Compound & Space group & System & Functional & Result & measured \\
\hline
BeAl$_2$SiP$_4$ & I$\bar{4}$ & temperature: 300 & r²SCAN & c-axis κ$_{lat}$ at 300 K from first-principles Boltzmann transport (r²SCAN) 76.53 W m-1 K-1 & - \\
Al$_2$SiO$_4$F$_2$ & P4$_2$/mnm & temperature: 300, grain: 20 & r²SCAN & c-axis κ$_{lat}$ at 300 K from first-principles Boltzmann transport (r²SCAN) 22.98 W m-1 K-1 & Al2SiO4F2 (topaz, Pnma): thermal conductivity = 17.7 W/(m K) (along c) \\
orthorhombic zinc silicon nitride & - & temperature: 300, grain: 20 & r²SCAN & c-axis κ$_{lat}$ at 300 K from first-principles Boltzmann transport (r²SCAN) 59.89 W m-1 K-1 & - \\
Co$_3$RhO$_6$ & R3 & temperature: 300, grain: 20 & r²SCAN & c-axis κ$_{lat}$ at 300 K from first-principles Boltzmann transport (r²SCAN) 62.50 W m-1 K-1 & - \\
lithium beryllium silicate (Li$_2$BeSiO$_4$) & Pc & temperature: 300 & r²SCAN & c-axis κ$_{lat}$ at 300 K from first-principles Boltzmann transport (r²SCAN) 28.59 W m-1 K-1 & - \\
tantalum borate (TaBO$_4$) & I4$_1$/amd & temperature: 300 & r²SCAN & c-axis κ$_{lat}$ at 300 K from first-principles Boltzmann transport (r²SCAN) 51.78 W m-1 K-1 & - \\
BeGa$_2$GeN$_4$ & I$\bar{4}$2m & temperature: 300 & r²SCAN+rVV10 & c-axis κ$_{lat}$ at 300 K from first-principles Boltzmann transport (r²SCAN) 88.38 W m-1 K-1; Δκ$_L$/κ$_L$ from natural to isotopically pure composition (r2SCAN+vdW, 300 K) 15.5 % & - \\
MgB$_2$C$_2$ & Cmce & temperature: 300 & r²SCAN & c-axis κ$_{lat}$ at 300 K from first-principles Boltzmann transport (r²SCAN) 10.74 W m-1 K-1; lattice thermal conductivity enhancement on isotopic purification at 300 K (r2SCAN) 12.0 % & - \\
Li2BeSiS4 & P-42c & temperature: 300 & r²SCAN & c-axis κ$_{lat}$ at 300 K from first-principles Boltzmann transport (r²SCAN) 15.71 W m-1 K-1 & - \\
Na4MgWO6 & C2 & temperature: 300 & r²SCAN & c-axis κ$_{lat}$ at 300 K from first-principles Boltzmann transport (r²SCAN) 3.54 W m-1 K-1 & - \\
CaSi$_3$F & P$\bar{3}$m1 & temperature: 300 & r²SCAN & c-axis κ$_{lat}$ at 300 K from first-principles Boltzmann transport (r²SCAN) 8.42 W m-1 K-1 & - \\
YScTe$_2$Se$_2$ & P2$_1$ & temperature: 300 & r²SCAN & c-axis κ$_{lat}$ at 300 K from first-principles Boltzmann transport (r²SCAN) 1.00 W m-1 K-1 & - \\